DFT results

At the LAK on r²SCAN geometries level, an O atom (bonded to 1 In, 1 Ga and 2 Zn; 2.91 Å from the defect) at interstitial H (charge -1; as H on metal; nearest metals Zn at 1.6 Å, Zn at 1.8 Å, Ga at 3.0 Å, Zn at 3.4 Å and Zn at 3.4 Å) in amorphous InGaZnO₄ quenched at 3 K/ps (remark: such values missed their lab check; a learned potential made the glass; usually not the lowest form at this charge; includes a lasting rearrangement of the glass) shows a ¹⁷O quadrupolar coupling constant C_Q of -2.59 MHz.
According to transition-state theory on rev-vdW-DF2//r²SCAN+rVV10, the reaction [C5H13O2Si]* + Ru(tmm)(CO)3 → [C5H13O2Si]Ru(tmm)(CO)2* + CO (Ru(tmm)(CO)3 = tricarbonyl(trimethylenemethane)ruthenium) at a full inhibitor layer of trimethoxy(propyl)silane (bound by Si(nPr)(OMe)3 + H* → SiC5H13O2* + CH4O; 2.8 per nm²) on amorphous SiO₂ with 4.1 OH per 100 Å² of surface (A = 1.45 nm², P = 10 Pa) (remark: not checked against measurements; an unconfirmed saddle; one patch of a glass that a learned potential made; the slab has a lower form; with estimated vibrations) has an Arrhenius activation energy at 250 °C, relative to the adsorbed state of 1.71 eV, a decadic logarithm of the rate coefficient in s⁻¹ for reaction out of the adsorbed state at 250 °C of -4.5, a log10 kr (reverse reaction, kr in s⁻¹) at 250 °C of 9.7 and a log10 of the reaction probability at 250 °C of -19.3.
According to RPBE, N2H4 adsorbed on Ru(0001), with a quarter layer of O in hcp hollows (2×2) (coverage 0.99 per nm², intact) (remark: not checked against measurements) has a binding energy to the surface (negative if bound) of -0.91 eV.
At the rev-vdW-DF2 level, the bond scission of adsorbed CCCHCHO that gives CCCHCO* and H* on copper (111) (remark: this method missed its lab check) shows a forward barrier Ea,fwd, referenced to the adsorbed reactant of 1.12 eV.
At the one-shot HSE06 on r²SCAN+rVV10 orbitals and geometries level, an isolated slab with 6 metal-atom layers built from bulk P42/nmc HfO₂ in the (110) orientation (indexed in a 3.6 × 3.6 × 5.2 Å basis, double-sided NH₃ adsorption, 2 per side per 26 Å² cell) (remark: not checked against measurements; the lowest empty level may be a vacuum state; the film left that phase as it relaxed, and what it became depends on the search; the phase may yet survive in DFT; sensitive to the arrangement of H; the k-mesh can miss a band edge) shows an EA (average of both surfaces) of 0.62 eV and a theoretical VBM–CBM gap (counting any surface states) of 3.94 eV.
According to B2GP-PLYP-D3(BJ)//ωB97X-D3(BJ), the gas-phase dissociative ionization e⁻ + As(iPr)Cl2 → AsCl2⁺ + iPr + 2 e⁻ (remark: not checked against measurements) has a 0 K thermochemical limit for the reaction of 11.10 eV.